Computed values

| formula | space group | case | functional | remark | result |
|---|---|---|---|---|---|
| TiNb₂ | Cmmm, no. 65 | - | WC | - | electronic density of states near the Fermi level (within about 0.2 eV) 1.609 states/eV per atom |
| CaGe₂AsP | P2/m, no. 10 | - | rVV10 | - | enthalpy of formation -0.46 eV/atom |
| Ag₂CuIn | F4̄3m, no. 216 | - | HSE | doubtful: it includes the strain energy of another functional's geometry | enthalpy of formation -0.02 eV/atom |
| LaPd₂Au₄ | I4/mmm, no. 139 | on the lattice of SrPd2Au4 | r²SCAN | - | calculated electronic band gap 0.00 eV |